{"compound": "Ba2AuIn3Al4", "space_group": "P-4m2, no. 115", "system": "neutral Ba vacancy (VBa), supercell size: 30 atoms", "method": "r2SCAN+D4", "electronic density of states near the Fermi level (within about 0.4 eV) [states/eV per atom]": 0.380}
{"compound": "(010)-oriented La2AlSi surface", "space_group": "Amm2, no. 38", "system": "9.0 Å thick film", "method": "PBEsol+SOC", "electronic density of states near the Fermi level (within about 0.2 eV) [states/eV per atom]": 1.030}
{"compound": "(110)-oriented TiV2 surface", "space_group": "I4/mmm, no. 139", "system": "10.7 Å thick film", "method": "BEEF-vdW", "remark": "doubtful: it includes the strain energy of another functional's geometry", "surface energy [J/m²]": 2.26}
{"compound": "VMo2", "system": "(010) surface slab, ≈11-Å-thick layer, film plane {110} in the underlying cubic frame, outermost V exchanged for Nb", "method": "DFT-LDA", "work function φ [eV]": 4.82}